DFT results

Calculations on Mg5Pt20Zn14Sn [I4/m, #87] with r2SCAN+D3(BJ)-ATM (remark: doubtful) yield an average DOS within approximately ±0.4 eV of the Fermi level of 0.224 states/eV per atom. With r2SCAN, we obtain for an In_{Ir} center in TaIrCo6 [P4/mmm, #123] (1-in-4 replacement) an average DOS within approximately ±0.4 eV of the Fermi level of 0.860 states/eV per atom, a near-EF spin polarization of -54.35 %, a M_tot per cell of 32.57 Bohr magnetons and a largest local magnetic moment (spin contribution) of 1.769 Bohr magnetons. Calculations on LaRh6Si3Sb [P-6m2, #187] with r2SCAN yield an average DOS within approximately ±0.4 eV of the Fermi level of 0.394 states/eV per atom. With mBEEF, we obtain for a neutral Fe_{Cr} center in Fe2CrCSn [P4/mmm, #123] (cell size N_atoms = 30) an average DOS within approximately ±0.4 eV of the Fermi level of 0.636 states/eV per atom, a near-EF spin polarization of -24.37 %, a M_tot per cell of 39.52 Bohr magnetons and a largest local magnetic moment (spin contribution) of 2.801 Bohr magnetons. With LDA, we obtain for a Zr_{Sc} center (next to 10 Al and 3 Cu) in Sc2PdCuAl4 [Amm2, #38] (1-in-8 replacement) an average DOS within approximately ±0.4 eV of the Fermi level of 0.394 states/eV per atom. With PBEsol, we obtain for La3Rh9B2Ge [P-3m1, #164] an average DOS within approximately ±0.4 eV of the Fermi level of 0.552 states/eV per atom. Calculations on an Ag_{Pb} center (site 1 of 2) in Pb2ZrNbO6 [R3m, #160] (1-in-8 replacement) with BEEF-vdW yield an average DOS within approximately ±0.4 eV of the Fermi level of 0.302 states/eV per atom. Calculations on Y3Ir2RhZn3 [P-62m, #189] with WC yield an average DOS within approximately ±0.4 eV of the Fermi level of 0.497 states/eV per atom. Calculations on Ti3Mn3Cr2 [R-3m, #166] with mTASK yield an average DOS within approximately ±0.4 eV of the Fermi level of 0.875 states/eV per atom. Calculations on Ti2AgAu3 [Imma, #74] with OFR2 yield an average DOS within approximately ±0.4 eV of the Fermi level of 0.491 states/eV per atom. With HSE06, we obtain for Pd5InSe [P4/mmm, #123] an average DOS within approximately ±0.4 eV of the Fermi level of 0.317 states/eV per atom. Calculations on a Sc_{Ti} center (next to 3 In, 8 Pd and 3 Ti) in Ti2Pd3In [P-3m1, #164] (1-in-12 replacement) with LDA yield an average DOS within approximately ±0.4 eV of the Fermi level of 0.961 states/eV per atom. With mBEEF, we obtain for MgHfNi4 [F-43m, #216] an average DOS within approximately ±0.4 eV of the Fermi level of 0.717 states/eV per atom. Calculations on a Sn_{As} center (5-fold site) in LaIrPdAs2 [P4/nmm, #129] (1-in-16 replacement) with optB88-vdW (remark: doubtful: the differences between the cells may be largely numerical noise or rounding) yield an average DOS within approximately ±0.4 eV of the Fermi level of 0.446 states/eV per atom. Calculations on a neutral Ti vacancy (site 2 of 3) in ZrTi3Pt4Si4 [Pm] (24-atom cell) with r2SCAN yield an average DOS within approximately ±0.4 eV of the Fermi level of 0.502 states/eV per atom. Calculations on a Zn_{Al} center (site 2 of 7) in Hf5Al11 [P4mm, #99] (1-in-22 replacement) with HSE12 yield an average DOS within approximately ±0.4 eV of the Fermi level of 0.262 states/eV per atom. Calculations on a Ni_{Al} center (site 1 of 2) in AgAl4 [I4/m, #87] (1-in-32 replacement) with optB88-vdW yield an average DOS within approximately ±0.4 eV of the Fermi level of 0.338 states/eV per atom. Calculations on Nb2CoSi2 [Immm] with r2SCAN yield an average DOS within approximately ±0.4 eV of the Fermi level of 0.589 states/eV per atom, a Voigt–Reuss–Hill shear modulus of 139.2 GPa, a polycrystalline Young's modulus (Hill) of 345.3 GPa, a Poisson's ratio (Voigt–Reuss–Hill average) of 0.240, a polycrystalline longitudinal sound velocity of 7.561 km/s and a polycrystalline shear wave velocity of 4.420 km/s. With GAM, we obtain for Al substituting for Si in ScSi [Pnma] (1 in 16) an average DOS within approximately ±0.4 eV of the Fermi level of 0.499 states/eV per atom. Calculations on a neutral Va_{O} center (next to 1 Sn) in La6SnO12 [R-3, #148] (cell size N_atoms = 38) with HSEsol yield an average DOS within approximately ±0.4 eV of the Fermi level of 0.713 states/eV per atom. Calculations on Ta4CN [C2/m, #12] with r2SCAN yield an average DOS within approximately ±0.4 eV of the Fermi level of 0.361 states/eV per atom. With HISS, we obtain for a Hf_{Ti} center in TiPtCu4 [F-43m, #216] (1-in-4 replacement) an average DOS within approximately ±0.4 eV of the Fermi level of 0.300 states/eV per atom. Calculations on Sc6Bi2SbSe3 [C2/m, #12] with HSE06 yield an average DOS within approximately ±0.4 eV of the Fermi level of 0.395 states/eV per atom, a Voigt–Reuss–Hill shear modulus of 46.49 GPa, a polycrystalline Young's modulus (Hill) of 115.9 GPa, a highest Γ-point phonon frequency of the simulation cell of 232.4 cm⁻¹, a Poisson's ratio (Voigt–Reuss–Hill average) of 0.247 and a polycrystalline longitudinal sound velocity of 4.694 km/s. Calculations on a C_{N} center (site 4 of 4) in TiMo7N8 [P-6m2, #187] (with 12.5% carbon) with rMS-RPBEl yield an average DOS within approximately ±0.4 eV of the Fermi level of 0.434 states/eV per atom.